InGa3Sb3As7 in R3m by PET-MAD-S 1.6 (machine-learned potential) (remark: without LO-TO splitting) → highest-frequency Γ mode without LO–TO splitting 274 cm-1